| compound | symmetry | experiment | functional | computed band gap [eV] |
|---|---|---|---|---|
| YbSbI6 | C2 | - | DFT-HSE06 | 0.89 |
| Ca8PdAu2 | Cm | - | DFT-r2SCAN | 0.00 |
| AuSbSe3 | C2/m | - | DFT-HSE06 | 0.51 |
| Cs3PO3S | P21/m | - | DFT-HSE06 | 5.03 |
| NaIn5S8 | F-43m | NaIn5S8 (phase not stated): band gap = 2.4 eV | DFT-HSE06 | 1.36 |
| CsKTcO4 | P21/m | - | DFT-HSE06 | 1.64 |
| Al2S2IBr | Cm | - | DFT-HSE06 | 2.75 |
| K2Mg3GeAs4 | C222 | - | DFT-HSE06 | 1.11 |
| ZnFeSn2O6 | P1 | - | GW (G0W0@HSE06) | 1.59 |
| BaNi2S3 | P41212 | - | DFT-HSE06 | 2.12 |
| Li7CmO6 | P1 | - | DFT-HSE06 | 1.32 |
| Hg3SnTe2Cl6 | C2/m | - | DFT-HSE06 | 2.66 |